First-principles data

Within HSE06, N replacing O (site 1 of 2) in CrPO$_{4}$F in C2/c (1/16 substitution) (remark: doubtful) is found to have a calculated widest gap near the Fermi level of 1.524 eV. Within LDA, GeSSe in Pmm2 (remark: doubtful: it relaxed to a cell whose proportions differ from the given one's by over 8%) is found to have a volume of 22.4 Å³ per atom. Within PET-OMat-S (machine-learned potential), ordered Ba$_{0.5}$Ca$_{0.5}$Ni$_{2}$Ge in P$\bar{6}$m2 is found to have a bulk modulus of 68 GPa. Within PBEsol, the NbCuSn(010) surface in Pnma (film thickness 7.8 Å) is found to have a density of states within about 0.2 eV of the Fermi level of 0.570 states/eV per atom. the PtGaGe(110) surface in F$\bar{4}$3m (film thickness 6.3 Å) was studied in PBEsol (remark: doubtful), where its density of states within about 0.2 eV of the Fermi level equals 0.347 states/eV per atom. Within r2SCAN+SOC, Li replacing Mg in CaMgCu in P2$_{1}$/c (1/8 substitution) (remark: doubtful: it includes the strain energy of another functional's geometry) is found to have a substitution energy of 0.21 eV. Within HSE06, Co replacing Ir in RbIrTe$_{2}$ in R$\bar{3}$m (1/7 substitution) is found to have a calculated widest gap near the Fermi level of 1.445 eV and a calculated gap between filled and empty levels of 1.445 eV. the BaCu$_{2}$Se$_{2}$(11$\bar{2}$0) surface in P$\bar{3}$m1 (film thickness 4.2 Å) was studied in PBEsol, where its ionization potential equals 3.45 eV.